First-principles data

Formula & Symmetry & Case & Functional & Remark & Formation energy [eV] \\
\hline
trigonal Ti$_{3}$ZnCN & P$\bar{3}$m1, No. 164 & neutral nitrogen vacancy defect, 48-atom cell, from the pure elements & PET-OMAD-S (machine-learned potential) & - & 3.9 \\
Sc2MnNi2 & C2/m & neutral Mn vacancy, 30-atom cell, from the pure elements & HSE06 hybrid DFT & doubtful: it includes the strain energy of another functional's geometry & 1.6 \\
rhombohedral Cd$_{3}$ZnSe$_{2}$Te$_{2}$ & R3m, No. 160 & neutral cadmium vacancy defect (next to 3 Se and 1 Te), 32-atom cell, from the pure elements & AM05 & doubtful: it includes the strain energy of another functional's geometry & 2.9 \\
CaPtZnAl2 & I4mm & neutral Pt vacancy, 25-atom cell, from the pure elements & r²SCAN+D3(BJ)-ATM & - & 3.0 \\
TlAlMo2O8 & P-3m1 & neutral Ar interstitial, 36-atom cell, from the pure elements & AM05 & doubtful: it includes the strain energy of another functional's geometry & 1.3 \\
trigonal In$_{2}$GaSe$_{2}$S & P3m1, No. 156 & neutral sulfur-on-gallium antisite (site 1 of 2), 36-atom cell, from the pure elements & MACE-MPA-0+D3(BJ) (machine-learned potential) & - & 2.0 \\
Ti3Te & Pm-3n & neutral B interstitial, 32-atom cell, Ti-rich & PET-OMat-S (machine-learned potential) & - & 1.6 \\
monoclinic La$_{3}$GaO & C2/m, No. 12 & neutral oxygen vacancy defect, 30-atom cell, from the pure elements & HSE06 hybrid DFT & doubtful: it includes the strain energy of another functional's geometry & 6.0 \\